laitakarite (Bi4Se3), uniaxially strained by -3% along [1-100]; HSE06+D3(BJ); energy relative to the unstrained cell 4.519 meV/atom; uniaxial stress, positive in tension -1.439 GPa
strontium bismuth oxide Sr2Bi2O7 (Imma, orthorhombic), -0.5% biaxial strain parallel to (010); MACE-MPA-0 (machine-learned potential); energy relative to the unstrained cell 0.411 meV/atom; mean in-plane stress, positive in tension -0.840 GPa
ordered Hf0.5Zr0.5S2 (P-3m1, trigonal), +0.75% biaxial strain parallel to (0001); LDA; energy relative to the unstrained cell 1.055 meV/atom; mean in-plane stress, positive in tension 1.268 GPa
TiIr7 intermetallic (Fm-3m, cubic), -1% biaxial strain parallel to (001); PET-OMat-S (machine-learned potential); energy relative to the unstrained cell 5.073 meV/atom; mean in-plane stress, positive in tension -5.677 GPa
RaMgPH (P3m1), -0.5% biaxial strain in the (0001) plane; PBEsol; energy relative to the unstrained cell 0.412 meV/atom; mean in-plane stress, positive in tension -0.565 GPa
cadmium tin diphosphide chalcopyrite, +4.5% shear deformation between [110] and [001]; LDA; energy relative to the unstrained cell 6.720 meV/atom; shear stress 1.930 GPa
hcp elemental silver (P63/mmc, hexagonal), -2% biaxial strain parallel to (11-20); EAM (force field); energy relative to the unstrained cell 6.487 meV/atom; mean in-plane stress, positive in tension -2.933 GPa
Sc6AlN7 (Immm), -1.6% biaxial strain in the (001) plane; r2SCAN+rVV10; energy relative to the unstrained cell 9.236 meV/atom; mean in-plane stress, positive in tension -8.677 GPa
zirconium tin platinum sulfide ZrSnPtS6 (P3m1, trigonal), +2.25% shear deformation between [11-20] and [1-100]; rVV10; energy relative to the unstrained cell 1.830 meV/atom; shear stress 1.189 GPa
BeO (beryllia) (P42/mnm, tetragonal), +1% uniaxial deformation along [001], cell otherwise fixed; r2SCAN-L; energy relative to the unstrained cell 0.817 meV/atom; uniaxial stress, positive in tension 4.587 GPa
Sc4Se3SCl4 (Fmm2), -1% biaxial strain in the (001) plane; r2SCAN+D3(BJ); energy relative to the unstrained cell 2.061 meV/atom; mean in-plane stress, positive in tension -1.395 GPa
Ge2Sn4Se5Te (P3m1, trigonal), -0.5% biaxial strain parallel to (11-20); TPSS; energy relative to the unstrained cell 0.336 meV/atom; mean in-plane stress, positive in tension -0.406 GPa